{"formula": "InGaS2", "sg": "Pmn21", "case": "(100) surface, 3.8 Å film", "xc": "DFT (PBEsol)", "E_vac − E_VBM [eV]": 5.7}
{"formula": "Au2 K1 Rb1", "sg": "Fm-3m, No. 225", "xc": "DFT (r2SCAN)", "cell parameter a [angstrom]": 8.041}
{"formula": "Cd1 Hg1 Mg1 Te3", "sg": "Imm2, No. 44", "case": "(010) face, 9.2 Å thick film", "xc": "DFT (PBEsol)", "specific surface energy [J/m2]": 0.3}
{"formula": "Cu2 Ga1 In1 O4", "sg": "P-3m1, No. 164", "case": "(11-20) face, 8.0 Å thick film", "xc": "revPBE+D3(BJ)", "remark": "doubtful: it includes the strain energy of another functional's geometry", "specific surface energy [J/m2]": 1.1}
{"formula": "Ga2 Se1 Te3 Tl2", "sg": "Cmcm, No. 63", "xc": "DFT (PBE)", "cell parameter a [angstrom]": 12.00, "unit-cell edge length b [angstrom]": 12.20, "unit-cell edge length c [angstrom]": 6.834, "density [g/cm³]": 6.703, "mean nearest-neighbour distance [angstrom]": 2.790, "avg. distance from Se to its 2 NNs [angstrom]": 2.477}
{"formula": "Ga2 Si1 Te1", "sg": "P3m1, No. 156", "case": "(11-20) face, 6.2 Å thick film", "xc": "DFT (PBE)", "conduction band minimum below the vacuum level [eV]": 4.4}
{"formula": "H2 Sc1 Ta1", "sg": "Pmmm, No. 47", "case": "Bi substituting for Sc, doped with 12.5% bismuth and biaxially strained by -0.75% in the (001) plane (tetragonal {001})", "xc": "DFT (PBE)", "density of states within about 0.4 eV of the Fermi energy [states/eV per atom]": 0.404}
{"formula": "Mg2 Pt1", "sg": "Fm-3m, No. 225", "xc": "DFT (PBE)", "density of states within about 0.4 eV of the Fermi energy [states/eV per atom]": 0.309}
{"formula": "B2 Ga1 N3", "sg": "Imm2, No. 44", "case": "(100) face, 6.8 Å thick film", "xc": "PET-OMat-S (machine-learned potential)", "specific surface energy [J/m2]": 1.5}
{"formula": "Cd1 S2 Zn1", "sg": "R3m, No. 160", "case": "(11-20) face, 5.9 Å thick film", "xc": "DFT (PBE)", "E_vac − E_VBM [eV]": 5.9}
{"formula": "Bi1 Sb1 Se1 Te2", "sg": "R3m, No. 160", "xc": "PBE+D3", "lowest q = 0 optical phonon frequency ν_opt (minus sign if imaginary) [cm^-1]": 48.12}
{"formula": "alpha-NaFeO2-type potassium bismuth sulfide", "case": "(11-20) face, 4.2 Å thick film", "xc": "WC", "E_vac − E_VBM [eV]": 4.4}